DFT results

## MnNi₂Al₅ [I4/mmm, No. 139]
r²SCAN results
magnitude of e²qQ/h at the Ni site: 1.41 MHz
highest-frequency Ni NQR line: 0.705 MHz

## Ca₂Ir₄ZnGa₃ [P-4m2, No. 115]
r²SCAN results
magnitude of e²qQ/h at the Zn site: 0.406 MHz
highest-frequency Zn NQR line: 0.122 MHz